According to PBEsol, W$_{4}$Mo$_{5}$ (No. 139) has a bulk modulus of 300 GPa. According to MACE-MPA-0 (machine-learned potential), Ti$_{6}$C$_{3}$O$_{2}$ (No. 12) has a bulk modulus of 209 GPa. At the PBEsol level, TaNb$_{2}$ (No. 65) shows a bulk modulus of 191 GPa. According to r2SCAN, SrTe$_{3}$ (No. 113) has a bulk modulus of 30 GPa.